Calculated properties

Bi2Sc5Si2 in Cmce | DFT (r2SCAN) | average interband ε₂ between 800 and 2500 nm: 23
Cu3F8Ti in C222 | r²SCAN+U | atomic volume: 14 Å3/atom
Sr2CaRhO6 in P21/c | DFT (r2SCAN) | absolute value of the nuclear quadrupole coupling constant of calcium: 0.358 MHz | highest pure quadrupole resonance frequency of calcium: 0.073 MHz | principal component of the electric field gradient at the rhodium site: 0.82 ×10²¹ V/m² | asymmetry parameter of the electric field gradient at Rh: 0.86
BaCaMgSe3 in Cmcm | r²SCAN+rVV10 | a-axis electron effective mass: 0.32 m₀ | effective mass of electrons along the crystallographic b axis: 0.55 m₀ | electron m* (∥ c): 0.73 m₀
Ba3Gd2MoO9 in C2/c | DFT (r2SCAN) | dNN(Mo–O): 1.93 Å | dNN(Gd–O): 2.19 Å | dNN(Ba–O): 2.68 Å
Ga2Ni4SrY2 in C2/m | DFT (r2SCAN) | density of states at the Fermi level: 0.61 per eV per atom
ordered Cd0.25Zn0.75Se in P-4m2 | r²SCAN+rVV10 | Pugh's ratio B/G: 2.63 | compressional wave velocity: 4.21 km s⁻¹ | sound velocity vT (shear mode): 2.11 km s⁻¹ | mean acoustic wave velocity: 2.37 km s⁻¹ | Debye temp.: 245 K | κph,min: 0.57 W/mK
Cr2(NH3)6(NH2)3I3 in P63/mmc | r²SCAN+rVV10 | ΔHf: -0.5 eV/atom